DFT results

AuMgPdZn in F-43m, (110) facet, slab thickness = 13.3 Å; PBEsol; near-Fermi-level density of states (DOS, window half-width ≈ 0.2 eV) 0.397 states/eV per atom
CoW in P63/mmc, (10-10) facet, slab thickness = 8.3 Å; r2SCAN; specific surface energy 3.36 J/m2
GeHgK2Se4 in I-42m; HISS; calculated minimum direct energy gap 2.923 eV
InNOZn in Pca21, neutral In-site vacancy (VIn), supercell of 32 atoms; r2SCAN; average outward movement of the atoms coordinating the defect site 0.221 Å; largest atomic shift in the host crystal 0.269 Å
F3Ni in R-3, (11-20) facet, slab thickness = 9.6 Å; r2SCAN; maximum spin magnetic moment on a single atom 1.045 Bohr magnetons
CoNi4Rh4 in I4/mmm; PBEsol (remark: doubtful); near-Fermi-level density of states (DOS, window half-width ≈ 0.2 eV) 2.233 states/eV per atom; spin polarisation near the Fermi level -7.21 %
In3PdSc4 in P4/mmm, (110) facet, slab thickness = 9.3 Å; r2SCAN; near-Fermi-level density of states (DOS, window half-width ≈ 0.2 eV) 0.726 states/eV per atom
AlTe2Y6 in P-62m, (10-10) facet, slab thickness = 21.3 Å; LDA; calculated band-gap energy 0.00 eV
La2Ni2Sn in P4/mbm; r2SCAN; cell length a 7.581 Å; lattice parameter c 3.907 Å; density ρ 7.601 g cm⁻³; average nearest-neighbor distance ⟨dNN⟩ 2.783 Å; minimum interatomic distance 2.517 Å
NbTe2 in P-6m2, nanosheet, layer count 2; HSEsol; workfunction 5.34 eV
Fe6GaV in P4/mmm; r2SCAN (remark: doubtful); near-Fermi-level density of states (DOS, window half-width ≈ 0.4 eV) 0.601 states/eV per atom; spin polarisation near the Fermi level -25.24 %; maximum spin magnetic moment on a single atom 2.718 Bohr magnetons
AlBi2LaO6 in R3; HSE06; calculated maximum gap around the Fermi energy 3.954 eV; calculated ε(lowest unoccupied) − ε(highest occupied) 3.954 eV